DFT results

RPBE at r²SCAN's lattice gives V_O-H_i in wurtzite BeO (q = -1, point group Cs) a mean H–Be distance (defect H to 2 Be neighbours) of 1.369 angstrom.